Calculated properties

($\bar{1}$11)-oriented monoclinic ZrO$_2$ after surface hydroxylation (4.5 × 10¹⁴ OH/cm² in bridging sites), surface Zr atom (bonded to 6 O, and to O of the adsorbate; 1.6 Å below the adsorbate-free surface's top heavy atom) beside intact adsorbed butanal, adsorbate coverage of 0.75 per nm² / HSE06 ΔSCF on r2SCAN+rVV10 geometries (remark: its lab check passed, but had no case like this; a bond of the surface opens; less sure for a transition metal in a compound) / XPS chemical shift of Zr 3d5/2 from the substrate component -0.06 eV
interstitial hydrogen in amorphous indium tin oxide (In:Sn = 9:1), N = 153 atoms, sample 3 / HSE06 + transition-state theory with r2SCAN prefactors (remark: a learned potential made the glass; the activation energy is too high, to judge by measurements on In-Ga-Zn oxides) / Arrhenius activation energy of the defect diffusivity (q = +1, 100–400 °C) 1.24 eV / log10 D$_0$ (cm²/s), q = +1, 100–400 °C -0.7
gaseous ZnMe(OtBu), name: (tert-butoxo)(methyl)zinc / G0W0@ωB97X-D3(BJ)//ωB97X-D3(BJ) (remark: not checked against measurements) / binding energy of occupied level 8 counted down from the HOMO, degenerate levels counted once 13.9 eV / binding energy of occupied level 9 counted down from the HOMO, degenerate levels counted once 14.0 eV / binding energy of occupied level 10 counted down from the HOMO, degenerate levels counted once 15.2 eV / binding energy of occupied level 11 counted down from the HOMO, degenerate levels counted once 15.2 eV / binding energy of occupied level 12 counted down from the HOMO, degenerate levels counted once 15.3 eV / binding energy of occupied level 13 counted down from the HOMO, degenerate levels counted once 16.8 eV
solid C9H27Ge3P (SMILES [CH3][Ge]([CH3])([CH3])[P]([Ge]([CH3])([CH3])[CH3])[Ge]([CH3])([CH3])[CH3]), molecular crystal, space group P21/c, Z = 4 in the primitive cell, hypothetical structure based on the Si analogue / rev-vdW-DF2 (remark: this method missed its lab check on differences between like compounds; probably too high, as the crystal has no thermal expansion or disorder) / solid-to-vapor entropy change at 1 bar and 298 K 209 J/(mol K)